Calculated properties

Task: estimate the HISS result for the (311) surface of Li2O (Fm-3m) (18.0 Å film).
Answer: theoretical band gap Eg 4.59 eV
When bulk Li2O (Fm-3m) is measured, the band gap is 8.0 eV (single crystal).

Task: estimate the LDA result for YSc2Hf3Ir6 (Immm).
Answer: theoretical band gap Eg 0.00 eV

Q: What does mBEEF give for the (10-10) surface of AgAl5 (P-3m1) (7.4 Å film)?
A: The theoretical band gap Eg is 0.00 eV.

Q: What does HSE06 give for the HgS (100) surface (Pmmn, No. 59) (thickness t = 8.4 Å)?
A: The theoretical band gap Eg is 1.65 eV.
When bulk HgS (hexagonal, P3121) is measured, the band gap is 2.0 eV (300 K).

Task: estimate the HSE06 result for the Ni2PdTi3 (101) surface (P4/mmm, No. 123) (thickness t = 10.8 Å).
Answer: theoretical band gap Eg 0.00 eV

Task: estimate the PBEsol result for Cu8SiGe (P4/m).
Answer: theoretical band gap Eg 0.00 eV

Task: estimate the optPBE-vdW result for NiPt2IrMo4 (Amm2, No. 38).
Answer: theoretical band gap Eg 0.00 eV

Task: estimate the HSE06 result for the (010) surface of PbCd3Se2Te2 (Amm2) (10.1 Å film).
Answer: theoretical band gap Eg 2.19 eV

Q: What does HSE06 give for the In2La4O (100) surface (I4/mmm, No. 139) (thickness t = 12.2 Å)?
A: The theoretical band gap Eg is 0.00 eV.

Task: estimate the PBEsol+DMFT result for the NiVBaP2 (100) surface (I-4m2, No. 119) (thickness t = 3.9 Å).
Answer: theoretical band gap Eg 0.00 eV

Q: What does HSE06 give for the Ga2InAs3 (100) surface (C2, No. 5) (thickness t = 18.4 Å)?
A: The theoretical band gap Eg is 1.27 eV.

Q: What does HSE06 give for AuCa2O2Cl (R-3m, No. 166)?
A: The theoretical band gap Eg is 4.01 eV.